First-principles data

2H-aluminum nitride, K atom occupying an Al lattice site (K_Al), charge -1, spin 1/2, about Cs symmetry, nucleus: Al with 4 N at 1.87 to 1.90 Å, 4.48 Å from the atom with the most spin, mean of 2 alike
functional: HSE
remark: the isotropic part lacks core polarization
isotropic ²⁷Al hyperfine coupling a: 4.78 MHz
axial ²⁷Al hyperfine coupling b (A∥ = a + 2b): 1.51 MHz

cubic Y2O3 (space group Ia-3), Zr on Y's site next to interstitial O, charge -1, on the Y site with 6 O at 2.25 to 2.33 Å
functional: r²SCAN
remark: such values missed their lab check, which had only other elements
initial-state Y 3d binding-energy shift from the perfect crystal (mean over 2 atoms 2.8 Å from the defect's centre, the lower in value of 2 sorts there): -0.29 eV
initial-state Y 3d binding-energy shift from the perfect crystal (one atom 2.8 Å from the defect's centre, the higher in value of 2 sorts there): -0.21 eV
initial-state Y 3d binding-energy shift from the perfect crystal (mean over 2 atoms 3.7 Å from the defect's centre): -0.24 eV
initial-state Y 3d binding-energy shift from the perfect crystal (one atom 5.4 Å from the defect's centre): -0.41 eV

bare (0001)-oriented β-Si3N4 surface, Ge atom (in GeH3; bonded to 3 H, and to N of the surface) of reacted GeH4 (split into GeH3 (on N and Si) and H (on Si)), adsorbed at an areal density of 0.67/nm²
functional: PBEsol ΔSCF on r2SCAN+rVV10 geometries
remark: its lab check passed, but had no case like this; the surface is metastable, as it has a lower form; a 3p hole stands in for the 3d one; other products may be lower
core-level Ge 3d5/2 binding energy (from the vacuum level of the adsorbate-free surface, calibrated to one measured line): 37.16 eV

reaction MoH2Cp2* → MoH2(cyclo[CCHCHCHCH])(Cp)* + H* on Si-terminated tetragonal MoSi2(112) precovered with 4.8 CH3 per nm², 1.65 nm² surface supercell
functional: optB88-vdW//rev-vdW-DF2
remark: the same calculation in rev-vdW-DF2 missed its lab check on clean surfaces' barriers; it binds differently on the clean surface
energy of the transition state less that on the clean surface, both relative to the gas: 1.16 eV

clean W(100), removal of one surface atom as W(g), surface unit cell of 0.80 nm²
functional: rev-vdW-DF2//r2SCAN+rVV10
remark: not checked against measurements; an upper bound; r2SCAN+rVV10's magnetism here may be an artefact
removal energy (at the easiest site found, with any ligands taken from the surface): 9.04 eV

diamond:As (Fd-3m host, 1.56% As occupancy of the C sites, 2.8×10²¹ dopants per cm³), periodically doped with neutral impurities, r2SCAN cell parameters from before doping, excluding SOC
functional: LAK on r2SCAN geometries
remark: the same calculation in HSE06 missed its lab check
optical effective mass (undoped host with as many electrons in rigid bands): 0.431 m_e
unscreened plasma energy (undoped host with as many electrons in rigid bands): 2.98 eV

transition state of the gas-phase protolysis MgCp2 + HI → MgCpI + CpH, on the singlet potential energy surface
functional: ωB97X-D3(BJ)
magnitude of the imaginary frequency: 141 cm-1
total Hirshfeld charge on the first reactant's atoms: -0.01 e

clean Pd(111), F atom (in F2N; bonded to N; one of 2 alike) of reacted NF3 (split into F2N (on Pd) and F (on Pd)), adsorbed at an areal density of 0.95/nm²
functional: r2SCAN ΔSCF on r2SCAN+rVV10 geometries
remark: its lab check passed, but had no case like this; other products may be lower
core-level F 1s binding energy (from the Fermi level, calibrated to one measured line): 684.79 eV

clean GaN(10-10) surface, band of the antisymmetric Ga-N stretch of NH bonded to three Ga (2 modes per cell) at the reacting site after the step H2O(g) → OH* + H* (at two bonded surface atoms (bare Ga and bare N)), 1.3 nm² supercell
functional: rev-vdW-DF2
remark: the product may have lower forms
mean length of the stretching bonds: 1.952 Å

Q³ α-cristobalite SiO2(101) surface (4.9 SiOH nm⁻²), band of the antisymmetric C-H stretch of CH3 bonded to two Al (the lower in wavenumber of 2 such; one mode per cell) at the reacting site after the step O-SiMe3* + Al2Me6 → O-Al2Me5* + SiMe4 (earlier: SiMe3(NMe2) binds at O-H and loses NMe2 as HNMe2), 1.6 nm² supercell
functional: r2SCAN+rVV10
remark: the product may have lower forms
mean length of the stretching bonds: 1.096 Å
Cartesian force constant between the bond's two atoms (along the bond): 29.9 eV/Å²

amorphous In-Ga-Zn oxide (In:Ga:Zn = 3:1:2), H atom (of a hydroxyl; nearest O at 1.041 and 1.46 Å; its O has Ga at 1.92 Å (which has 4 O), In at 2.24 Å (5 O), In at 2.27 Å (6 O)) at interstitial H (charge -1; as a hydroxyl; nearest metals Ga at 2.3 Å, Zn at 2.5 Å, In at 2.6 Å, In at 2.8 Å and Zn at 2.8 Å)
functional: LAK on r2SCAN geometries
remark: such values missed their lab check, which had only other elements; a learned potential made the glass; it may ionize in a larger cell; metals trap two of the electrons, and in HSE06 such forms are almost never as stable as charge +1
quadrupole coupling C_Q of ²H: 0.111 MHz
field-gradient asymmetry η: 0.10

the aqueous cleavage of the Si-Ge bond of SiH2(GeH3)-GeH3 (a cluster model of SiGe) by F⁻ with NH4⁺, 3 further explicit waters, etchant at 1 mol/L, its parts already together, associative path
functional: ωB97M-V/SMD//B3LYP-D4
remark: this method missed its lab check; ωB97M-V's barriers for Ge and SiGe are far above those from measured etch rates
gas-phase electronic part of the Gibbs energy barrier at 25 °C: 52.8 kJ/mol
continuum solvation part of the Gibbs energy barrier at 25 °C: -14.4 kJ/mol
zero-point part of the Gibbs energy barrier at 25 °C: -5.3 kJ/mol
thermal enthalpy part of the Gibbs energy barrier at 25 °C: 0.7 kJ/mol
entropic (-TΔS) part of the Gibbs energy barrier at 25 °C: 52.3 kJ/mol

CHCHCHCHCH(a) → CHCHCCHCH(a) + H(a) on CoSi2(110)-Co/Si
functional: harmonic transition-state theory on rev-vdW-DF2
remark: this method missed its lab check on barriers
log10 of the forward rate constant in s⁻¹ (200 °C): 8.3
log10 of the forward rate constant in s⁻¹ (300 °C): 9.1
log10 of the forward rate constant in s⁻¹ (400 °C): 9.7
log10 of the backward rate constant in s⁻¹ (300 °C, per site at unit coverages): 2.5

the reactant complex of the gas-phase ligand exchange HfH3I + BH3 → HfH4 + BH2I, singlet
functional: ωB97X-D3(BJ)
entropy at 298 K and 1 bar relative to the separated reactants: -143.6 J/(mol K)
Hf-B distance (additional bond between the two reactants): 2.27 Å
Hf-B Mayer bond order (additional bond between the two reactants): 0.53
Hf-H distance (additional bond between the two reactants): 2.10 Å
Hf-H Mayer bond order (additional bond between the two reactants): 0.30
H-B distance (additional bond between the two reactants): 1.26 Å

monoclinic hafnium oxide (space group P2_1/c, no. 14), complex of an O interstitial and a Zr atom occupying a Hf lattice site (O_i–Zr_Hf), charge +1, spin 1/2, about C1 symmetry, nucleus: Hf with 8 O at 2.06 to 2.58 Å, 2.58 Å from the atom with the most spin
functional: HSE
remark: this charge is never the stable one; the isotropic part lacks core polarization
isotropic ¹⁷⁷Hf hyperfine coupling a: -4.76 MHz
axial ¹⁷⁷Hf hyperfine coupling b (A∥ = a + 2b): -0.19 MHz

the aqueous cleavage of the Ge-O bond of Ge(OH)3-OH by acid hydrolysis with H3O⁺, 3 further explicit waters, etchant at 1 mol/L, associative path
functional: ωB97M-V/SMD//B3LYP-D4
remark: this method missed its lab check; probably too high, as the hydronium must stay beside the bond
electronic energy of the reactant complex relative to the separated reactants: -39.5 kJ/mol
electronic energy of the first transition state relative to the separated reactants (Ge-O forms and H transfer): -22.8 kJ/mol
electronic energy of the intermediate relative to the separated reactants (adduct): -36.1 kJ/mol
electronic energy of the second transition state relative to the separated reactants (Ge-O breaks and H transfer): -21.6 kJ/mol
electronic energy of the product complex relative to the separated reactants: -39.1 kJ/mol

gaseous Al(EtCp)Me2, name: (ethylcyclopentadienyl)dimethylaluminium
functional: binary-encounter-Bethe (BEB) theory on G0W0 levels//ωB97X-D3(BJ)
remark: this method missed its lab check
peak total electron-impact ionization cross section: 27.7 Å²

H-covered Ge(111), reaction Si2Cl6(g) + H* → SiCl3* + SiHCl3(g) (exchange with a surface group; the two bonds swap partners) at a surface Ge atom, 1.25 nm² cell
functional: r2SCAN+rVV10
remark: not checked against measurements
adsorption energy before reaction (negative if bound): -0.32 eV
reaction energy (from the separated reactants to the separated products): -0.60 eV
reaction energy (from the separated reactants to the adsorbed products, before desorption): -0.91 eV
desorption energy of the gaseous product: 0.30 eV

Ti(N(CH3)2)2Cl2 adsorbed on Al-terminated γ-TiAl(110) precovered with 7.3 Cl per nm², 1.37 nm² surface supercell
functional: optB88-vdW//rev-vdW-DF2
remark: the same calculation in rev-vdW-DF2 missed its lab check on clean surfaces; the surface itself rearranges; the layer rearranges into a lower form than its reference; the layer has a lower arrangement that the search missed; the search may have missed a lower arrangement of the layer; may include a further rebuilding of the surface; the layer is metastable
adsorption energy (negative if bound): -1.13 eV

C2H4(ads) → CH2CH(ads) + H(ads) on Al-terminated Ni2Al3(10-11)
functional: rev-vdW-DF2
C-H distance in the transition state (breaking bond): 1.85 Å
magnitude of the transition state's imaginary frequency (rigid slab): 712 cm-1
net Bader charge on the adsorbate in the transition state: -1.56 e
zero-point correction to the forward barrier: -0.17 eV

gaseous AlC9H23N2O in the saturated vapor over solid Al2(C7H17N2O)2(Me)4 (C7H17N2O has SMILES CN(C)CC([O-])CN(C)C), molecular crystal, space group P-1, 1 formula unit per primitive cell, hypothetical packing copied from the In analogue, an ordered model of a disordered crystal
functional: PBE0-D4//rev-vdW-DF2
remark: the same calculation in rev-vdW-DF2 missed its lab check on differences between like compounds; melting and decomposition are ignored; this method overstates metal-organics' vapor pressures, on average over tenfold
mole fraction (at the temperature where the vapor pressure is 1 Torr): 0.00033

indium gallium oxide (amorphous, 1 In per 5 Ga), Ga atom (bonded to 5 O; 2.99 Å from the defect) at an O vacancy with two H 4.2 and 7.2 Å away (charge +2; as one H on metal and a hydroxyl; the missing O was bonded to 3 Ga; the metals nearest to the vacant site are Ga at 1.9 Å, Ga at 2.2 Å, Ga at 2.3 Å, Ga at 3.0 Å and Ga at 3.0 Å)
functional: r²SCAN
remark: such values missed their lab check; a learned potential made the glass
quadrupole coupling C_Q of ⁷¹Ga: -7.6 MHz
field-gradient asymmetry η: 0.41

AlH(CH3)2 on the Al/Rh-terminated RhAl(110) surface at an initial Rh adatom coverage of 15.8 nm⁻², 1.01 nm² surface supercell
functional: rev-vdW-DF2
remark: a bond is so stretched that an adsorbate may be little more than its pieces; a pose with a barely broken bond is lower; an adsorbed state may be short-lived; it may split as it lands
net Bader charge on the adsorbate: 0.93 e
work function change on adsorption: -0.53 eV
highest harmonic wavenumber of the adsorbate: 3021 cm-1

pristine NiSi(010) in the Pnma setting with b as the smallest lattice parameter, surface Si atom (bonded to 4 Ni and Si, and to C of the adsorbate; level with the adsorbate-free surface's top heavy atom) beside intact adsorbed RuCp2, adsorbed at an areal density of 0.89/nm²
functional: RPBE ΔSCF on r2SCAN+rVV10 geometries
remark: its lab check passed, but had no case like this; the thin slab distorts; the surface is metastable, as it has a lower form; partly dissociated, with a bond stretched by over 18%
core-level Si 2p3/2 binding energy (from the Fermi level, calibrated to one measured line): 99.55 eV
core-level Si 2p3/2 binding-energy shift (relative to the substrate's own line): -0.12 eV

zincblende gallium arsenide, complex of an As vacancy and a Si atom occupying an As lattice site (V_As–Si_As), charge +1, spin 1/2, about Cs symmetry, nucleus: Ga with 3 As at 2.45 to 2.46 Å, with the most spin
functional: DD-PBE0 on HSE06 geometries
remark: this charge is never the stable one; the isotropic part lacks core polarization
isotropic ⁶⁹Ga hyperfine coupling a: 659 MHz
axial ⁶⁹Ga hyperfine coupling b (A∥ = a + 2b): 64.1 MHz

indium gallium oxide (amorphous, 3 In per 1 Ga), In atom (bonded to 5 O; 2.98 Å from the defect) at interstitial H (charge +1; as a hydroxyl; nearest metals Ga at 2.2 Å, In at 2.6 Å, In at 3.0 Å, Ga at 3.1 Å and In at 3.2 Å)
functional: HSE06 on r2SCAN geometries
remark: such values missed their lab check, which had only other elements; a learned potential made the glass
quadrupole coupling C_Q of ¹¹⁵In: 202 MHz

ordered ZnSe0.25S0.75 (space group P-43m, no. 215), C atom occupying a Se lattice site (C_Se), alloy with an ordered atomic arrangement
functional: r2SCAN with HSE06 band edges
remark: a further charge may be stable
lowest stable charge: -2 e

aqueous cleavage of the Ge-O bond of Ge(GeH3)3-OH (a cluster model of germanium) by F⁻, with 3 extra explicit water molecules and 1 M etchant, via an associative route
functional: PBE0-D3(BJ)/SMD//B3LYP-D4
remark: this method missed its lab check; the change with temperature is unreliable; rough, as its top isn't a saddle
log10 of the Eyring rate per bond in s⁻¹ (80 °C, 1 mol/L of etchant): -0.6

non-crystalline In–Ga–Zn oxide with [In]:[Ga]:[Zn] = 2:3:1, Ga atom (bonded to 4 O; 3.52 Å from the defect) at an O vacancy holding one H (charge +1; as H on metal; the missing O was bonded to 2 In and 2 Ga; nearest metals Ga at 1.9 Å, Ga at 2.4 Å, In at 2.4 Å, In at 2.8 Å and In at 3.4 Å)
functional: r²SCAN
remark: not checked against measurements; a learned potential made the glass; without the cell's charged background, about 0.2 eV higher per unit of positive charge; with the core hole its sign may differ
initial-state Ga 1s binding-energy shift (relative to its element's mean in the defect-free film): 0.27 eV
initial-state Ga 1s binding-energy shift (relative to the same atom without the defect): -0.05 eV

surface reaction PCH3_ads → CH3_ads + P_ads on single-crystal Cu(111)
functional: rev-vdW-DF2
C-P distance in the transition state (breaking bond): 2.57 Å
magnitude of the transition state's imaginary frequency (rigid slab): 189 cm-1
net Bader charge on the adsorbate in the transition state: -0.29 e
zero-point correction to the forward barrier: -0.06 eV

dissociation of adsorbed H2 into 2 adsorbed H on Rh(211) precovered with 2.2 MeCp per nm², 1.78 nm² surface supercell
functional: r2SCAN+rVV10//rev-vdW-DF2
remark: the same calculation in rev-vdW-DF2 missed its lab check on clean surfaces' barriers; no saddle, as the path falls straight to the products; the slab's lower magnetic state isn't used
energy of the proposed path's top above the separately adsorbed products: 0.69 eV

indium zinc oxide (amorphous, 5 In per 1 Zn), O atom (bonded to 3 In and 1 Zn; 2.25 Å from the defect) at an O vacancy holding two H (charge 0; as two H on metals; the missing O was bonded to 2 In and 1 Zn; nearest metals Zn at 1.9 Å, In at 2.2 Å, In at 2.4 Å, Zn at 3.2 Å and In at 3.4 Å)
functional: HSE06 on r2SCAN geometries
remark: such values missed their lab check; a learned potential made the glass; the structure isn't a minimum in HSE06
quadrupole coupling C_Q of ¹⁷O: 4.70 MHz